DFT results

formula; theory; remark; thermochemical threshold at 0 K [eV]
the gas-phase dissociative electron attachment e⁻ + ZrCp(NMe2)2 → ZrCp(NMe2) + NMe2⁻; ωB97M-V//ωB97X-D3(BJ); not checked against measurements; 3.41